Calculated properties

low-density a-InGaZnO4 model with ρ = 4.75 g·cm⁻³, Ga atom (neighbours O at 1.84, 1.86 and 1.88 Å; H at 1.58 Å; nearest metal Ga at 3.22 Å; 1.58 Å from the defect) at an O vacancy holding one H (charge -1; as H on metal; the missing O was bonded to 2 In and 1 Ga; nearest metals Ga at 1.6 Å, In at 2.3 Å, Ga at 3.3 Å, In at 3.6 Å and In at 3.7 Å) by HSE06 on r2SCAN geometries (remark: such values missed their lab check; a learned potential made the glass; metals trap two of the electrons, and in HSE06 such forms are almost never as stable as charge +1) -> quadrupole coupling C_Q of ⁷¹Ga -9.9 MHz, field-gradient asymmetry η 0.72